{"formula": "Rb3Ac3PuO8", "sg": "R-3m", "xc": "r²SCAN", "ab-plane hole mass [m₀]": 3.1, "hole effective mass along c [m₀]": 43}
{"formula": "La2MgVO6", "sg": "R-3", "xc": "r2SCAN+U", "ab-plane hole mass [m₀]": 20, "hole effective mass along c [m₀]": 7.9}
{"formula": "GaHPo", "sg": "Cm, #8", "xc": "r2SCAN+rVV10", "hole effective mass at 24° from the normal to the bc plane [m₀]": 1.5, "hole effective mass along the b axis [m₀]": 1.6, "effective mass of holes at an angle of 10° to [101̄] [m₀]": 2.6}
{"formula": "K₄CuV₅O₁₅Cl", "sg": "P4, #75", "xc": "r²SCAN", "hole effective mass along c [m₀]": 0.65}
{"formula": "RhSeBr", "sg": "P2₁/m, #11", "xc": "r2SCAN+rVV10", "effective mass of holes at 17° to the ab-plane normal [m₀]": 0.74, "hole effective mass along the b axis [m₀]": 2.1, "valence-band hole effective mass at an angle of 17° to a [m₀]": 2.2}
{"formula": "C₂₀H₃₂Ag₂N₆O₆P₂", "sg": "P1̄, #2", "xc": "r2SCAN+rVV10", "valence-band hole effective mass at an angle of 6° to a [m₀]": 0.89, "effective mass of holes at an angle of 14° to [111] [m₀]": 9.5, "effective mass of holes at an angle of 12° to [011̄] [m₀]": 41}
{"formula": "francium copper hydride (Fr₂CuH₃)", "sg": "C2/c, #15", "xc": "r²SCAN", "effective mass of holes at 18° to the ab-plane normal [m₀]": 1.6, "hole effective mass along the b axis [m₀]": 4.4, "valence-band hole effective mass at an angle of 18° to a [m₀]": 4.5}
{"formula": "SrPd(PO₄)₂", "sg": "C2/c, #15", "xc": "r²SCAN", "hole effective mass along the b axis [m₀]": 2.1, "hole effective mass along c [m₀]": 4.2}
{"formula": "Ba₂PO₃N", "sg": "Pnma, #62", "xc": "r²SCAN", "hole effective mass along the b axis [m₀]": 0.59, "hole effective mass along c [m₀]": 6.3, "a-axis hole effective mass [m₀]": 9.0}
{"formula": "NaFe(SeO₄)₂", "sg": "C2/m, #12", "xc": "r2SCAN+U", "hole effective mass along the b axis [m₀]": 2.1, "effective mass of holes at an angle of 19° to [101̄] [m₀]": 2.3, "effective mass of holes at an angle of 11° to [101] [m₀]": 30}
{"formula": "lithium lanthanum iodide (Li₃LaI₆)", "sg": "C2, #5", "xc": "r2SCAN+rVV10", "effective mass of holes at 19° to the ab-plane normal [m₀]": 0.96, "valence-band hole effective mass at an angle of 19° to a [m₀]": 2.0, "hole effective mass along the b axis [m₀]": 4.1}
{"formula": "K3Bi2InS6", "sg": "C2/m", "xc": "r2SCAN+rVV10", "hole effective mass along the b axis [m₀]": 0.84, "a-axis hole effective mass [m₀]": 0.91}
{"formula": "SrCu2F11", "sg": "I4/mcm", "xc": "r²SCAN", "ab-plane hole mass [m₀]": 3.4}
{"formula": "lithium nickel tin oxide (Li₅Ni₅Sn₂O₁₂)", "sg": "C2, #5", "xc": "r2SCAN+U", "hole effective mass at 29° from the normal to the bc plane [m₀]": 4.6, "effective mass of holes at an angle of 4° to [101̄] [m₀]": 16, "hole effective mass along the b axis [m₀]": 35}
{"formula": "chromium vanadium sulfide (CrV₂S₆)", "sg": "P2/c, #13", "xc": "r2SCAN+rVV10", "effective mass of holes at an angle of 22° to [101] [m₀]": 0.60, "hole effective mass along the b axis [m₀]": 3.7, "effective mass of holes at an angle of 19° to [101̄] [m₀]": 3.9}
{"formula": "cesium silver calcium chloride (Cs₂Ag₂CaCl₆)", "sg": "C2/m, #12", "xc": "r2SCAN+rVV10", "hole effective mass along the b axis [m₀]": 1.2, "valence-band hole effective mass at an angle of 15° to a [m₀]": 1.7, "effective mass of holes at 15° to the ab-plane normal [m₀]": 11}